Computed values

compound & symmetry & system & method & relative permittivity ε$_r$ (static, AMSET input) & effective POP energy [meV] \\
\hline
mercury beryllium telluride (HgBeTe2) & I-42d, No. 122 & - & phonons at Γ and the response to a field (r2SCAN) & 15.1 & 13 \\
ZnAg$_2$SiTe$_4$ & #82 & - & phonons at Γ and the response to a field (r2SCAN+rVV10) & 11.1 & 21 \\
ScVO$_8$Se$_2$ & #14 & - & phonons at Γ and the response to a field (r2SCAN) & 8.8 & 61 \\
CdCuAgSiTe$_4$ & #82 & - & phonons at Γ and the response to a field (r2SCAN) & 12.6 & 18 \\
ZnCu$_2$SiSe$_2$S$_2$ & #5 & - & phonons at Γ and the response to a field (r2SCAN) & 9.8 & 32 \\
GaBa$_2$GeP & #11 & - & phonons at Γ and the response to a field (r2SCAN) & 26.8 & 17 \\
BiLi$_5$S$_4$ & #71 & - & phonons at Γ and the response to a field (r2SCAN) & 32.7 & 37 \\
Mo$_2$Bi$_3$SbO$_{12}$ & #1 & - & phonons at Γ and the response to a field (r2SCAN) & 36.4 & 44 \\
ordered Cd$_{0.25}$Zn$_{0.75}$S & #215 & - & phonons at Γ and the response to a field (r2SCAN+rVV10) & 8.6 & 41 \\
Ga$_2$GeSe & #122 & - & phonons at Γ and the response to a field (r2SCAN+rVV10) & 15.5 & 27 \\
Lu$_2$CaO$_4$ & #62 & - & phonons at Γ and the response to a field (r2SCAN) & 28.6 & 57 \\
cubic antiperovskite BiCa$_3$N & - & temperature: 600, bands: hse06, carriers: electrons, doping: 19 & phonons at Γ and the response to a field (r2SCAN) & 24.1 & 35 \\
AlCdSbSe & #160 & - & phonons at Γ and the response to a field (r2SCAN+rVV10) & 10.8 & 25 \\
HgZnTe2 & P-4m2 & - & phonons at Γ and the response to a field (r2SCAN+rVV10) & 16.2 & 12 \\
columbite-type MgV2O6 & Pbcn & - & phonons at Γ and the response to a field (r2SCAN) & 22.3 & 76 \\
Cu$_2$CaO$_4$ & #88 & - & phonons at Γ and the response to a field (r2SCAN+U) & 11.4 & 48 \\
Ga$_2$SiTe & #122 & temperature: 300, bands: hse06, carriers: electrons, doping: 19 & phonons at Γ and the response to a field (r2SCAN+rVV10) & 14.5 & 24 \\
Mg3SbN & Pm-3m & - & phonons at Γ and the response to a field (r2SCAN+rVV10) & 24.4 & 43 \\
Sr3AsP2 & P-62m & - & phonons at Γ and the response to a field (r2SCAN) & 11.5 & 27 \\
MgSnP2 & I-42d & - & phonons at Γ and the response to a field (r2SCAN) & 10.7 & 44 \\
InBa$_2$O$_3$F & #129 & - & phonons at Γ and the response to a field (r2SCAN) & 20.2 & 43 \\
GaAuTeSe & #9 & - & phonons at Γ and the response to a field (r2SCAN+rVV10) & 11.6 & 22 \\
ZnMgCaAs$_2$ & #156 & temperature: 900, bands: hse06, carriers: electrons, doping: 19 & phonons at Γ and the response to a field (r2SCAN+rVV10) & 16.0 & 31 \\
alpha-BaZn2As2 & Pnma & - & phonons at Γ and the response to a field (r2SCAN) & 22.7 & 21 \\